{"compound": "surface-hydroxylated m-HfO2(001) (7.6 OH_br/nm²)", "system": "surface O atom (bonded to 2 Hf, and to B of the adsorbate; 0.2 Å below the adsorbate-free surface's top heavy atom) beside reacted B2H6 (rearranged), θ = 0.95 nm⁻²", "method": "HSE06 ΔSCF on r²SCAN+rVV10 geometries", "remark": "its lab check passed, but had no case like this; other products may be lower", "binding energy Eb of the oxygen 1s level with respect to the vacuum level of the surface without adsorbates (calibrated to one measured line) [eV]": 536.14, "O 1s chemical shift referenced to the substrate's own O 1s line [eV]": 0.83}